First-principles data

C₂H₄/hydroxylated bixbyite Y₂O₃(111), bridging OH density 3.1 nm⁻², coverage 0.52 per nm², intact by r2SCAN+rVV10 → shortest bond from adsorbate C to surface Y 3.06 Å, largest change in C-H bond length on adsorption 0.006 Å, largest change in C-C bond length on adsorption 0.005 Å